Computed values

1. wurtzite AlN (P63mc), Si on N's site, in its lowest form at each charge: r2SCAN meta-GGA (remark: not checked against measurements) (0/1−) CTL above the VBM 2.43 eV, pressure coefficient of the (0/-1) charge transition level with respect to the valence band edge 10 meV/GPa, pressure coefficient of the depth of the (0/-1) charge transition level below the conduction band edge 32 meV/GPa
2. hexagonal wurtzite AlN with a cation-site Ca fraction of 2.08% and an anion-site O fraction of 2.08%, cell and ions relaxed to zero stress, one Al47CaN47O SQS cell, single ferroelectric domain: DFT-LDA (remark: not checked against measurements) elastic tensor component C11 382 GPa, elastic tensor component C12 144 GPa, elastic tensor component C13 114 GPa, elastic tensor component C33 352 GPa, elastic tensor component C44 111 GPa
3. polar Pca2₁ phase of ZrO2 with 6.25 cat.% Mg and compensating vacancies on 3.12% of O sites, zero stress, single Zr30Mg2O62 SQS cell, homogeneous polarization switching with polar and spacer layers interchanged: DFT (PBEsol) (remark: the same calculation in r2SCAN+rVV10 missed its lab check; real films switch at far lower fields) Ec (intrinsic, max. path slope, forward) 6.8 MV/cm, intrinsic coercive field from max. dE/dP along the path, backward switching 3.2 MV/cm
4. CuAu-ordered GaAlAs2 (P-4m2), phosphorus dopant on an aluminum site, alloy with ordered site occupancies: HSE06 hybrid DFT dNN(P–As) at q = +2 2.37 Å, distance of the P atom from the lattice site, charge +2 0.01 Å, dNN(P–As) at q = 0 2.34 Å, distance of the P atom from the lattice site, charge 0 1.34 Å
5. polar Pca2₁ phase of Hf0.5Zr0.5O2 with 3.12 cat.% Mg and compensating vacancies on 1.56% of O sites, (111)-oriented film, ε = -1% (biaxial), one Zr16Hf15MgO63 special quasirandom structure, monodomain, x1 along the long cell axis, x3 along P referenced to fluorite: r²SCAN+rVV10 (remark: not checked against measurements) elastic tensor component C11 399 GPa, elastic tensor component C22 399 GPa, elastic tensor component C33 392 GPa, elastic tensor component C23 134 GPa, elastic tensor component C13 125 GPa, elastic tensor component C12 159 GPa
6. Sc(SH)2⁺ + SH + 2e⁻ channel in electron ionization of gas-phase Sc(SH)3: CCSD(T)//ωB97X-D3(BJ) (remark: not checked against measurements) reaction threshold energy from thermochemistry at 0 K 10.77 eV
7. wurtzite ZnO with Mg on 25% of the cation sites, with the dopants filling whole columns along c, stress-free, Zn36Mg12O48 cell: HSE06 hybrid DFT (remark: not checked against measurements) lattice parameter a 3.254 Å, unit-cell parameter c 5.193 Å
8. amorphous SiBCN (hydrogen content 8 at.%, cell composition Si28B24N54C8H10), one NH3 molecule, one cell's bottleneck, 3 Si/4 B/1 C/6 N ring, center 1.67 Å from nearest pristine-glass atom, min. contact 1.84 Å (H–N): rev-vdW-DF2 on r²SCAN+rVV10 geometries (remark: not checked against measurements; the glass is a bond-switching model; for the intact gas, which may also react with the glass; a lower path may be missing) overall permeation barrier along the optimal minimum-energy path (MEP) through the glass, referenced to the isolated gas species 1.75 eV, diffusion barrier (highest point on the lowest-barrier path through the glass, relative to the lowest-energy site) 2.69 eV
9. addition channel of the gas-phase WO2Cl2 + SiH4 reaction leading to WH(O)(SiH3O)Cl2: ωB97X-D3(BJ) Hirshfeld charge of the tungsten atom in the product 0.71 e, Hirshfeld charge of the silicon atom in the product 0.40 e
10. a-InGaZnO4 (low density, 5.24 g/cc), O atom (bonded to 2 In and 2 Ga; to 2 In and 1 Ga without the defect; 2.94 Å from the defect) at an O vacancy holding one H (charge -1; as H on metal; the missing O was bonded to 1 In, 1 Ga and 1 Zn; nearest metals Ga at 1.7 Å, Zn at 1.9 Å, Zn at 2.9 Å, In at 3.2 Å and In at 3.6 Å): r2SCAN meta-GGA (remark: not checked against measurements; a learned potential made the glass; it may ionize in a larger cell; metals trap two of the electrons, and in HSE06 such forms are almost never as stable as charge +1; without the cell's charged background, about 0.2 eV higher per unit of positive charge; with the core hole its sign may differ) initial-state O 1s core-level shift (CLS) from the mean O binding energy in the defect-free film -0.04 eV, initial-state O 1s core-level shift (CLS) from the same atom's binding energy in the pristine structure 0.04 eV
11. Ge dangling bond (backed by three Si) with added H near the interface of SiO2 on relaxed Si0.75Ge0.25(001), 0.6 Å deep in Si0.75Ge0.25, measured from interface 2: HSE06 hybrid DFT (remark: one site in one model; a lower structure may be missing; this method missed its lab check) final-minus-initial energy of the passivation reaction, exchanging atoms with molecular H2, at EF = Ev + Eg/2 of Si0.75Ge0.25 -0.83 eV
12. a-SiO2 (4.1 OH/nm²), reaction O-[C3H9Si]* + Zr(NMe2)4 → O-Zr(NMe2)3* + [C3H9Si]NMe2 (Zr(NMe2)4 = tetrakis(dimethylamido)zirconium) at a full inhibitor layer of (dimethylamino)trimethylsilane (bound by SiMe3(NMe2) + H* → SiC3H9* + C2H7N; 2.8 per nm²), 1.45 nm² of surface per supercell: HSE06-D3(BJ)//r²SCAN+rVV10 (remark: not checked against measurements; one patch of a glass that a learned potential made; the slab has a lower form) saddle-point energy relative to the isolated reactants 1.64 eV, reaction barrier from the adsorbed state 2.41 eV, E(adsorbed products) − E(separated reactants) 0.26 eV, reaction energy from the separated reactants to the separated products -0.60 eV